- AgGeF₆ [P1̄], in the unit cell of AgSnF₆: GGA-PBEsol density of states within about 0.2 eV of the Fermi level 0.536 states/eV per atom
- NbVO₄ [P4̄m2], at a pressure of 4 GPa: GGA-PBE density of states within about 0.2 eV of the Fermi level 0.285 states/eV per atom, spin polarisation near the Fermi level 82.71 %, largest spin moment on one atom 1.726 μB